{"formula": "AmBrCl₂", "sg": "Pm, #6", "xc": "r2SCAN+rVV10", "total magnetic moment per atom [Bohr magnetons per atom]": 1.5}
{"formula": "NiVB₃", "sg": "Cmcm, #63", "xc": "r2SCAN", "total magnetic moment per atom [Bohr magnetons per atom]": 0.0}
{"formula": "Ir₄Rh₁₅Fe", "sg": "P4/mmm, #123", "xc": "r2SCAN", "total magnetic moment per atom [Bohr magnetons per atom]": 0.0}
{"formula": "MgV3Ru4", "sg": "P4/mmm", "xc": "r2SCAN", "total magnetic moment per atom [Bohr magnetons per atom]": 0.1}
{"formula": "GaPd₁₂Fe₃", "sg": "P4/mmm, #123", "xc": "r2SCAN", "total magnetic moment per atom [Bohr magnetons per atom]": 0.8}
{"formula": "NpAgLi₂Cl₈", "sg": "P-1, #2", "xc": "r2SCAN+U", "total magnetic moment per atom [Bohr magnetons per atom]": 0.2}
{"formula": "KEuSiS4", "sg": "P21", "xc": "r2SCAN", "total magnetic moment per atom [Bohr magnetons per atom]": 0.9}
{"formula": "Ga₃CuSc₄", "sg": "Pmm2, #25", "xc": "r2SCAN", "total magnetic moment per atom [Bohr magnetons per atom]": 0.1}
{"formula": "Zn₃Ti₃C", "sg": "Fd-3m, #227", "xc": "r2SCAN", "total magnetic moment per atom [Bohr magnetons per atom]": 0.1}
{"formula": "CrLi₅Br₈", "sg": "Cmmm, #65", "xc": "r2SCAN+U", "total magnetic moment per atom [Bohr magnetons per atom]": 0.2}
{"formula": "IrCoLa₂N", "sg": "P4/mmm, #123", "xc": "r2SCAN", "total magnetic moment per atom [Bohr magnetons per atom]": 0.0}
{"formula": "Ir₂NiCr", "sg": "I4/mmm, #139", "xc": "r2SCAN", "total magnetic moment per atom [Bohr magnetons per atom]": 0.1}